Simulation summary

Na2Si2O5 glass, reaction Na-O + H2 → Na-H + H-O of one molecule with one Na-O bond, at one 2.41 Å bond picked for a low transition state, with the attacked Na bonded to 4 O, and the leaving O to 1 Si and 4 Na at angles of 76°, 89°, 112° and 137° to the bond; rev-vdW-DF2 on r2SCAN+rVV10 geometries (remark: not checked against measurements; a learned potential made the glass; the search is unsure in glasses with a metal); energy of the molecule beside the bond before it reacts (relative to the free gas and the empty glass) 0.22 eV
amorphous SiBCN with 8 at.% H (Si28B24N54C8H10 model), reaction Si-C + CH3OH → Si-OCH3 + H-C of one molecule with one Si-C bond, representative scissile bond of 1.9 Å, attacked Si center bearing 3 N and 1 C, departing C bearing 2 B and 2 Si, angled 99°, 107° and 119° from that bond; transition-state theory on r2SCAN+rVV10 (remark: not checked against measurements; the glass is a bond-switching model; other bonds change too; the highest of 2 saddles; includes the molecule's move from another atom, where it may react more easily; no tunnelling or back reaction); log10 of the prefactor in s⁻¹ (including the zero-point term, 25 °C) 12.6; log10 of the prefactor in s⁻¹ (including the zero-point term, 400 °C) 12.2; log10 of the prefactor in s⁻¹ (including the zero-point term, 900 °C) 12.1
amorphous In-Ga-Zn-O (In:Ga:Zn = 4:2:3), O atom (neighbours Zn at 1.90 Å (which has 4 O), Zn at 1.95 Å (4 O), In at 2.20 Å (5 O), In at 2.32 Å (6 O); 2.52 Å from the defect) at an O vacancy with one H 3.4 Å away (charge -1; as H on metal; the missing O was bonded to 1 In, 1 Ga and 2 Zn; the metals nearest to the vacant site are In at 1.4 Å, In at 2.1 Å, In at 2.1 Å, Zn at 3.0 Å and Ga at 3.4 Å); LAK on r2SCAN geometries (remark: such values missed their lab check; a learned potential made the glass; metals trap two of the electrons, and in HSE06 such forms are almost never as stable as charge +1); quadrupole coupling C_Q of ¹⁷O -1.69 MHz; field-gradient asymmetry η 0.26
titanium at the [1-10] tilt Σ3 (112) symmetric coincidence-site-lattice grain boundary in BCC W, substitutional at the most compressed W site, one solute per 0.74 nm²; DFT-r2SCAN (remark: this method missed its lab check); segregation energy from a substitutional site in bulk W (negative if bound) 0.19 eV
AlH3(N(CH3)3) adsorbed on Al/Ir-terminated IrAl(110) precovered with 6.8 Cl per nm², A = 1.02 nm²; r2SCAN+rVV10//rev-vdW-DF2 (remark: the same calculation in rev-vdW-DF2 missed its lab check on clean surfaces; it may split as it lands); adsorption energy (negative if bound) -3.69 eV; change in adsorption energy from the clean surface (positive if weaker) 0.54 eV
ruthenium monosilicide (Pm-3m), vacancy-mediated migration of Au, substituting for Ru, as a complex with a vacant Ru site; RPBE on r2SCAN geometries (remark: not checked against measurements; an upper bound; activation energies built on it missed their lab check); migration barrier (in all three dimensions) 3.57 eV; top of the highest hop in which the guest moves (above the lowest guest-vacancy pair) 1.86 eV
the reactant complex of the gas-phase ligand exchange GaH(CH3)2 + BH3 → GaH2(CH3) + BH2CH3, singlet; ωB97X-D3(BJ); entropy at 298 K and 1 bar relative to the separated reactants -150.0 J/(mol K); Ga-B distance (additional bond between the two reactants) 2.21 Å; Ga-B Mayer bond order (additional bond between the two reactants) 0.34; H-B distance (additional bond between the two reactants) 1.28 Å; H-B Mayer bond order (additional bond between the two reactants) 0.54; total Hirshfeld charge on the first reactant's atoms 0.24 e
germanium-I, F_i–N_Ge pair, at the measured lattice, charge 0, C1 but nearly Cs symmetry, local vibrational mode: the 2nd highest of 4; DFT-r2SCAN (remark: the structure may be metastable in r2SCAN); isotope shift of the harmonic wavenumber (¹⁵N in place of ¹⁴N at the defect's N) -18.0 cm-1
wurtzite gallium mononitride, O_N–Mn_Ga pair, charge 0, spin 5/2, about Cs symmetry, nucleus: Ga with 4 N at 1.91 to 1.96 Å, 3.16 Å from the atom with the most spin, mean of 2 alike; DD-PBE0 on HSE06 geometries; quadrupole coupling eQVzz/h of ⁶⁹Ga -9.11 MHz; net spin on the atom (in its Voronoi cell) 0.009 electrons
alpha-Al2O3 (R-3c), Cr on Al's site, charge -1, 4 unpaired electrons; DFT-r2SCAN; on-site force constant of Cr (softest direction) 15.1 eV/Å²; on-site force constant of Cr (intermediate direction) 19.6 eV/Å²; on-site force constant of Cr (stiffest direction) 22.2 eV/Å²
m-hafnium(IV) oxide, Cu_i–Sc_Hf pair, N↑ − N↓ equivalent to 0 μB at q = 0 and 1 μB at q = -1, higher-lying local minimum at q = 0; DD-r2SCAN (remark: one charge is never the lowest (negative U); from an extrapolated curve; such barriers missed their lab check, and real ones can be far lower); classical capture barrier from the configuration-coordinate curves (electron capture at charge 0) 0.01 eV; Marcus capture barrier (electron capture at charge 0) 0.02 eV
W replacing Ga near the interface of an amorphous HfO2 layer on amorphous InGa3Zn2O8, at a depth of 1.5 Å in amorphous InGa3Zn2O8 from interface 1; DFT-r2SCAN (remark: one site in one model; one charge is only metastable; includes a wider rearrangement of the stack); transition level above valence band of amorphous InGa3Zn2O8 (+3/+2) 2.76 eV
amorphous In-Ga-Zn-O (In:Ga:Zn = 10:1:1), O atom (bonded to 3 In; to 4 In without the defect; 2.48 Å from the defect) at interstitial H (charge -1; as H on metal; nearest metals In at 1.9 Å, In at 2.1 Å, Ga at 2.3 Å, Ga at 2.6 Å and In at 2.8 Å); DFT-r2SCAN (remark: not checked against measurements; a learned potential made the glass; usually not the lowest form at this charge; without the cell's charged background, about 0.2 eV higher per unit of positive charge; with the core hole its sign may differ); initial-state O 1s binding-energy shift (relative to its element's mean in the defect-free film) -0.11 eV; initial-state O 1s binding-energy shift (relative to the same atom without the defect) -0.44 eV
CF2 adsorbed on AlN(10-10), with one NH2 on each top Al and one H on each top N, coverage 1.08 per nm², reacted: CHF2 (with H from the surface, on N); RPBE-D3//r2SCAN+rVV10 (remark: not checked against measurements; other products may be lower); reactive adsorption energy from the gas (negative if exothermic) -2.79 eV
gaseous RuO(CH3CH(CH3)O)F3; ωB97X-D3(BJ); dipole moment 4.13 D
H interstitial near the o-HfO2(100)/a-Al2O3 interface, 3.6 Å from interface 1 in a-Al2O3, bonded to 1 O for q = +1 and to 2 Al for q = -1; DFT-HSE06 (remark: one site in one model; a metastable level; this method missed its lab check); transition level above valence band of orthorhombic HfO2 (0/-1) 2.39 eV; transition level below conduction band of orthorhombic HfO2 (0/-1) 3.65 eV; transition level above valence band of amorphous Al2O3 (0/-1) 1.95 eV; transition level below conduction band of amorphous Al2O3 (0/-1) 3.49 eV
conversion of adsorbed RuCl4 and adsorbed AlCl3 into adsorbed AlCl4 and adsorbed RuCl3 on Al/Ru-terminated RuAl(110); RPBE//rev-vdW-DF2 (remark: close to its periodic image, so may depend on the cell's size; only an estimate, as no saddle converged; further bonds break past the saddle); activation barrier from the separately adsorbed reactants 1.09 eV
bixbyite diindium trioxide, Mo_In center, charge +1, spin 1, on the In site with 6 O at a mean 2.19 Å, about C2 symmetry, nucleus: O with 1 Mo at 2.01 Å and 3 In at 2.24 to 2.30 Å, 2.01 Å from the atom with the most spin, mean of 2 alike; PBEsol on HSE06 geometries; isotropic ¹⁷O hyperfine coupling a -2.73 MHz; axial ¹⁷O hyperfine coupling b (A∥ = a + 2b) -2.41 MHz; net spin on the atom (in its Voronoi cell) 0.042 electrons
platinum(3 0 1) slab (Fm-3m), unreconstructed (100) vicinal; DFT-PBEsol (remark: not checked against measurements); work function 5.54 eV [observed: Pt (Fm-3m): work function = 5.65 eV (thermionic)]
thermal ALD of MoSi2 on Si-terminated hexagonal MoSi2(10-11) from MoBr4, then SiHCl3, then H2, doses: 10 Pa for 2 s then 100 Pa for 10 s then 100 Pa for 10 s, with 5 s purges; a mean-field microkinetic model on rev-vdW-DF2 (worse than guessing on published processes) (remark: this model missed its lab check; growth from the precursor alone may be false; some by-products' volatility is assumed; saturation is unsure, as dense layers rebuild the surface; self-limited growth, off the film's composition); net Mo growth per cycle (300 °C) 1.9 atoms/nm²; net Si growth per cycle (300 °C) 0.18 atoms/nm²
amorphous oxide of In and Ga in the atomic ratio 1:1, H atom (neighbours In at 1.77 Å (which has 4 O), In at 1.91 Å (5 O); nearest O at 2.34 and 2.67 Å) at an O vacancy with one H 3.4 Å away (charge 0; as H on metal; the missing O was bonded to 3 In and 1 Ga; the metals nearest to the vacant site are In at 1.6 Å, Ga at 2.2 Å, In at 2.3 Å, In at 3.3 Å and Ga at 3.6 Å); HSE06 on r2SCAN geometries (remark: not checked against measurements; a learned potential made the glass; this form is never the stable one in HSE06); isotropic ¹H hyperfine coupling 12.3 MHz; principal ¹H hyperfine value (smallest in size) 10.8 MHz; principal ¹H hyperfine value (middle in size) 11.4 MHz; principal ¹H hyperfine value (largest in size) 14.7 MHz
Si(100)-(2×1), with one H on each dimer atom, reaction Si-H* + Al(iBu)3 → Si-Al(iBu)2* + isobutane (ligand exchange on a hydrogen-ended surface), 1.18 nm² cell; r2SCAN+rVV10; zero-point correction to the adsorption energy before reaction -0.01 eV; zero-point correction to the reaction energy (from the separated reactants to the separated products) 0.11 eV
Si0.5Ge0.5(100)-(2×1) with its dimer atoms each bearing one F, etch step F(g) → F (on its neighbour Si), with none of the surface's bonds parted, though Ge-Si is stretched to 3.0 Å (the first reaction of F• near the Ge-Si back bond of (*Si)2(*SiF)GeF), near the site: one Si atom starts bonded to Si at 2.35, Ge at 2.39, Ge at 2.40, Ge at 2.40 Å, 1.22 nm² cell; RPBE//r2SCAN+rVV10 (remark: not checked against measurements; its electronic state is in doubt; one random arrangement of the alloy); reaction energy (from the separated reactants to the product) -3.45 eV
TiSi2(C54)(001), rearranged from the bare surface, at 15.3 adsorbed O per nm², removal of one surface atom as TiO2(g), cell area 1.57 nm²; RPBE//r2SCAN+rVV10 (remark: not checked against measurements; a rebuilt layer, which a real surface needn't reach; an upper bound); removal energy (at the easiest site found, with any ligands taken from the surface) 6.23 eV